tetragonal BiRh<sub>4</sub>Sr<sub>2</sub>Sb<sub>3</sub> [P-4m2, no. 115] by DFT-r2SCAN -> magnitude of e²qQ/h at the Bi site 471 MHz, highest-frequency Bi NQR line 78.5 MHz
trigonal MgYKCl<sub>6</sub> [P-31c, no. 163] by r2SCAN+rVV10 -> number of 3p electrons per potassium atom in filled states 6.0, K 3p-band center vs. VBM (occupied states) -10.71 eV, number of 4d electrons per yttrium atom in filled states 1.6, number of 3p electrons per chlorine atom in filled states 5.6, Cl 3p-band center vs. VBM (occupied states) -1.01 eV
trigonal K<sub>3</sub>AtBr<sub>2</sub> [P-3m1, no. 164] by r2SCAN shifted to the HSE06 gap + SOC -> n(0) 1.71, high-frequency dielectric constant 2.93, refractive index n (λ = 589 nm) 1.75, birefringence in the long-wavelength limit 0.002, birefringence (λ = 589 nm) 0.001, Abbe number (ν<sub>d</sub>) 22
Ni3Ru2Ir4 [C2/m], 193Ir Mössbauer spectrum by DFT-r2SCAN -> average Mössbauer isomer shift (IS) referenced to iridium metal 0.83 mm/s
monoclinic OsK<sub>2</sub>Rb<sub>2</sub>O<sub>4</sub> [C2/m, no. 12] by DFT-r2SCAN -> mean Os spin magnetic moment including the spin polarization it induces 2 μB
Ca3ZrSi2O9 [P21/c] by DFT-r2SCAN -> conduction-band effective mass at 11° from [101] 11 m_0, electron effective mass along [010] 21 m_0, effective mass of electrons at an angle of 24° to the crystallographic a axis 29 m_0
tetragonal W<sub>3</sub>V<sub>4</sub> [I4/mmm, no. 139] by DFT-r2SCAN -> mean atomic volume 14 Å3/atom
cubic ZrHf<sub>3</sub>C<sub>4</sub> [Pm-3m, no. 221] by DFT-r2SCAN (remark: metallic, and in good metals electrons carry most of the heat) -> κ<sub>e</sub> (Wiedemann–Franz, 300 K) 46 W m⁻¹ K⁻¹, Pugh's ratio B/G 1.28, longitudinal wave velocity 6.67 km/s, transverse speed of sound 4.13 km/s, average elastic wave velocity v<sub>m</sub> 4.55 km/s, Debye temperature θ<sub>D</sub> 582 K, κ<sub>min</sub> 1.5 W m⁻¹ K⁻¹
Sr4BiAsO [I4mm] by r2SCAN shifted to the HSE06 gap + SOC -> n(0) 2.73, high-frequency dielectric constant 7.47, refractive index n (λ = 589 nm) 3.20, birefringence in the long-wavelength limit 0.076, birefringence (λ = 589 nm) 0.016, direct absorption edge (α = 1 μm⁻¹) 1.38 eV
monoclinic URb<sub>5</sub>O<sub>5</sub> [C2/m, no. 12] by r2SCAN+U -> magnetic moment per atom 0.0 μ_B/atom
tetragonal ZnHfSc [I4mm, no. 107] by DFT-r2SCAN -> computed E<sub>g</sub>^SOC 0.00 eV
tetragonal K<sub>2</sub>LiN<sub>3</sub>H<sub>6</sub> [P4<sub>2</sub>/m, no. 84] by r2SCAN shifted to the HSE06 gap -> refractive index at 589 nm (E ⊥ c) 1.61, refractive index along the c axis at 589 nm 1.59
TmCo2B2C [I4/mmm] by DFT-r2SCAN -> elastic shear modulus 87.9 GPa, Young's modulus 229 GPa, Poisson's ratio 0.30, density 8.47 g cm⁻³, B 193 GPa, Ranganathan–Ostoja-Starzewski anisotropy index 0.53
C15 Ru<sub>2</sub>Th by DFT-r2SCAN -> logarithmic volume derivative of the magnetic moment 9.19, B 177 GPa
cubic Mg<sub>6</sub>GeO<sub>8</sub> [Fm-3m, no. 225] by DFT-r2SCAN -> slope of E<sub>g</sub> versus pressure 44.2 meV/GPa, computed slope of E<sub>g</sub> versus the natural logarithm of volume -6.69 eV, computed V(∂E<sub>g</sub>^dir/∂V) -6.69 eV, B 151 GPa
monoclinic gold monosulfide [C2/m, no. 12] by r2SCAN+rVV10 -> average QTAIM charge of Au 0.30 e, average QTAIM charge of S -0.30 e